DFT results

Crystal; Space group; System; Method; Reflectance at 589 nm [%]; Refractive index at 589 nm; Extinction coefficient at 589 nm; Refractive index at 193 nm; Extinction coefficient at 193 nm
Co₃BiO₈; #166; at a pressure of 20 GPa; r²SCAN; 28.30; 3.259; 0.206; 0.940; 1.560